Computed values

We ran HSE06 on r2SCAN geometries on an In atom (bonded to 4 O; to 5 O without the defect; 1.69 Å from the defect) at an O vacancy (charge +2; the missing O was bonded to 1 In, 1 Ga and 1 Zn; nearest metals In at 1.7 Å, Zn at 2.1 Å, Zn at 3.0 Å, Ga at 3.1 Å and Ga at 3.4 Å) in InGaZnO4 (amorphous) (remark: such values missed their lab check, which had only other elements; a learned potential made the glass; includes a lasting rearrangement of the glass) and found that its QCC C_Q for In-115 is -349 MHz.